{"compound": "Ni(PF3)4/NiSi2(111) (Si-terminated)", "method": "rev-vdW-DF2", "d(Ni–P) in the adsorbate [Å]": 2.10, "d(F–P) in the adsorbate [Å]": 1.58}